DFT results

* cubic InN4Ta3 (Pm-3m): r2SCAN, for the best-conducting or the mean polarisation (remark: above a zero of ε1 at 3.54 eV that is too damped to count) lowest plasmon energy (best-conducting or mean polarization) 15.59 eV
* orthorhombic Al2CoY (Cmcm): r2SCAN, for the best-conducting or the mean polarisation (remark: above a zero of ε1 at 3.84 eV that is too damped to count) lowest plasmon energy (best-conducting or mean polarization) 15.17 eV